DFT results

Compound  Symmetry  System  Method  Remark  Result  measured
PbGeZrTiO6  Pmm2, No. 25  -  DFT (LDA)  -  computed direct band gap 2.685 eV  -
PbSi2CGe2  P3m1, No. 156  -  DFT-PBEsol  -  crystal density 5.751 g/cm3; average nearest-neighbour interatomic distance 2.204 angstrom; lattice parameter a 3.853 angstrom; cell parameter along the c axis 9.446 angstrom; average Pb-site bond length (3 nearest neighbors) 2.356 angstrom  -
Ge5Sn  I-4m2  -  DFT-r2SCAN  doubtful  mean density of states in a window of roughly ±0.2 eV centred on E_F 0.015 states/eV per atom  -
AlScN2  R-3m, No. 166  +2% [11-20] uniaxial strain  PET-OMat-S (machine-learned potential)  -  min. optical phonon freq. at Γ (imag. as negative) 193.7 cm^-1  -
MnSe (manganese selenide)  I-4m2, No. 119  (110)-plane biaxial strain: +2%  DFT (LDA)  -  maximum phonon frequency at Γ (simulation cell) 252.3 cm^-1; highest spin moment of any atom 3.738 Bohr magnetons; strain energy 1.832 meV atom⁻¹; avg. in-plane stress (+ = tension) 0.701 GPa  -
Al2RuB6  R-3m, No. 166  -  DFT (LDA)  -  mean density of states in a window of roughly ±0.2 eV centred on E_F 0.443 states/eV per atom  -
ScAgCs2F6  Fm-3m, No. 225  -  DFT-PBEsol  -  computed bandgap 3.50 eV  -
TiLa2PbO6  R-3, No. 148  at p = 3 GPa  DFT-PBE  -  relative volume change -3.067 %  -
InTaZrC  P-6m2, No. 187  -  DFT-r2SCAN  -  ΔH_f -0.68 eV per atom  -
AlScYN3  C2/m, No. 12  -  DFT-r2SCAN  -  volume 11.7 Å³ per atom  -
NbTaMgO6  P-42_1m, No. 113  -2.4% [001] uniaxial strain, lateral dimensions fixed  LAK  -  computed bandgap 3.05 eV  -
NbTi3Hf2N6  Cm, No. 8  -  SevenNet-0 (machine-learned potential)  -  volume 10.6 Å³ per atom  -
Ga3Ta  I4/mmm, No. 139  biaxially strained by +2% in the (001) plane, cell otherwise fixed  PET-OMAD-S (machine-learned potential)  without LO-TO splitting  highest phonon wavenumber at q = 0 (without LO–TO splitting) 193 cm^-1  -
NbAs (niobium arsenide)  I4_1md, No. 109  -  optB86b-vdW  -  min. optical phonon freq. at Γ (imag. as negative) 143.8 cm^-1  -
W3MoS2Se6  P3m1  -1.6% biaxial strain in the (0001) plane  HSE06@PBE  -  computed direct band gap 1.529 eV  -
ScAlO3 (scandium aluminate)  R-3c, No. 167  -  DFT-PBE  -  reciprocal of the direction-averaged inverse hole effective mass 0.925 m0  -
Al2GaInP4  Pm, No. 6  -  DFT-r2SCAN  -  reciprocal of the direction-averaged inverse hole effective mass 0.401 m0  -
RbKRhF6  F-43m  +1.5% uniaxial strain along [001], other dimensions held  DFT-PBE  -  net magnetic moment μ 0.11 Bohr magnetons per atom  -
hexagonal diamond Si  P63/mmc  -  DFT-r2SCAN  -  lattice parameter a 3.829 angstrom; cell parameter along the c axis 6.336 angstrom; crystal density 2.318 g/cm3; average nearest-neighbour interatomic distance 2.351 angstrom; shortest Si–neighbor distance in the first coordination shell 2.351 angstrom; longest Si–neighbour distance in the first coordination sphere 2.369 angstrom  a = 3.8, c = 6.28 Å (δ-Si, α-La type, decompressed from β-Si); Si (Fd-3m): density 2.33 g/cm³ (bulk)
Nb4C3Hf  P6_3/mmc, No. 194  -  PET-OMat-S (machine-learned potential)  -  min. optical phonon freq. at Γ (imag. as negative) 23.33 cm^-1  -
Ba2AlTaO6  P4/mmm  +2% biaxial strain in the (001) plane  DFT-r2SCAN  doubtful  conduction-band effective mass 0.47 m0  -
NiCoHfSi2  I-4m2, No. 119  -  SevenNet-0 (machine-learned potential)  -  ΔH_f -0.79 eV per atom  -
SnNiAg2  F-43m, No. 216  -  DFT-PBEsol  -  ΔH_f 0.02 eV per atom  -
TiSc3O6  P-62m, No. 189  -  SevenNet-l3i5 (machine-learned potential)  -  volume 14.3 Å³ per atom  -